Calculated properties

Q: What does r2SCAN+U give for orthorhombic GdAlTiO5 [Pbam]?
A: The shear modulus of elasticity is 99 GPa and the elastic modulus is 252 GPa.

Q: What does r2SCAN+rVV10 give for orthorhombic K16Zn8OTe15 [Pmn2_1]?
A: The shear modulus of elasticity is 8 GPa and the elastic modulus is 21 GPa.

Task: estimate the r²SCAN result for rhombohedral Mg3Cd5O8 [R-3m].
Answer: shear modulus of elasticity 68 GPa and elastic modulus 178 GPa

Q: What does GGA-PBEsol give for tetragonal Rb3Nb8O12 [I4/mmm]?
A: The shear modulus of elasticity is 63 GPa and the elastic modulus is 156 GPa.

Q: What does r²SCAN give for YNiSi [P63/mmc]?
A: The shear modulus of elasticity is 45 GPa and the elastic modulus is 119 GPa.

Task: estimate the r²SCAN result for tetragonal Ba2CdN2 [I4/mmm].
Answer: shear modulus of elasticity 26 GPa and elastic modulus 66 GPa

Task: estimate the r²SCAN result for trigonal LaHf2N3 [P-3m1].
Answer: shear modulus of elasticity 147 GPa and elastic modulus 356 GPa

Q: What does r²SCAN give for trigonal Be2InNb6O11 [P-3m1]?
A: The shear modulus of elasticity is 32 GPa and the elastic modulus is 83 GPa.

Task: estimate the GGA-PBEsol result for orthorhombic VCoB3 [Cmcm].
Answer: shear modulus of elasticity 220 GPa and elastic modulus 533 GPa

Task: estimate the r²SCAN result for monoclinic CoNi3Pt2 [Pm].
Answer: shear modulus of elasticity 97 GPa and elastic modulus 252 GPa

Task: estimate the r²SCAN result for orthorhombic La2NiSi [Pmc2_1].
Answer: shear modulus of elasticity 18 GPa and elastic modulus 49 GPa

Task: estimate the r²SCAN result for orthorhombic RhCuAl2 [Cmme].
Answer: shear modulus of elasticity 103 GPa and elastic modulus 257 GPa